Computed values

According to a mean-field microkinetic model on rev-vdW-DF2 (worse than guessing on published processes), thermal atomic layer deposition of iridium on the Ir(211) surface from CpIr(η4-C4H6) followed by HCOOH (doses: 10 Pa for 2 s then 100 Pa for 10 s, with 5 s purges) (remark: this model missed its lab check; every site acts as a step edge in the model; the precursor already loosens a ligand as it lands; the model has no sink for the precursor's carbon, so any that stays limits growth; self-limited growth, with solid C favoured) has a net per-cycle Ir growth at 100 °C of 0.34 atoms/nm².